{"formula": "InGaTeS", "sg": "R3m", "case": "Cm order with 100% unlike pairs", "xc": "HSE06+D3", "total energy minus that of the Pm configuration in which 100% of pairs are unlike [meV/atom]": -19.52}